| crystal | case | method | remark | result |
|---|---|---|---|---|
| hydroxylated α-cristobalite SiO2(101) (single silanols, 4.9 OH/nm²) | C atom (in C3H7Cl3MoO; bonded to 3 H and C; one of 2 alike) of the adsorbed product of the step O-MoCl4* + iPrOH → O-MoCl3(OiPr)* + HCl (earlier: MoCl5 binds at O-H and loses Cl as HCl), adsorbed at an areal density of 0.61/nm² | r²SCAN ΔSCF on r²SCAN+rVV10 geometries | not checked against measurements; the product may have lower forms | core-level C 1s binding-energy shift (relative to C bonded to 3 H and C in gaseous iPrOH) -0.10 eV; initial-state part of the C 1s shift (relative to C bonded to 3 H and C in gaseous iPrOH) 0.81 eV; final-state (screening) part of the C 1s shift (relative to C bonded to 3 H and C in gaseous iPrOH) -0.91 eV |
| Ru(0001), with a quarter layer of O in hcp hollows (2×2) | C atom (bonded to H and 2 N) of intact adsorbed imidazole, coverage 0.99 per nm² | r²SCAN ΔSCF on r²SCAN+rVV10 geometries | not checked against measurements | core-level C 1s binding-energy shift (relative to C bonded to H and 2 N in gaseous imidazole, after adding the adsorbate-free surface's work function) -0.71 eV; initial-state part of the C 1s shift (relative to C bonded to H and 2 N in gaseous imidazole, after adding the adsorbate-free surface's work function) 2.04 eV; final-state (screening) part of the C 1s shift (relative to C bonded to H and 2 N in gaseous imidazole, after adding the adsorbate-free surface's work function) -2.75 eV |